First-principles data

formula	space group	theory	result	lab value
MgSO4	I-4	r²SCAN shifted to the HSE06 gap	long-wavelength refractive index 1.42; optical dielectric constant 2.01; RI at 589 nm 1.43; double refraction at long wavelengths 0.005; birefringence at 589 nm 0.005; Abbe number 84	MgSO4 (rhombic): refractive index 1.56 (at 589 nm)
Zn2TeS	Cm	r²SCAN	46 component of the elastic stiffness tensor in Voigt notation 8.3 GPa	-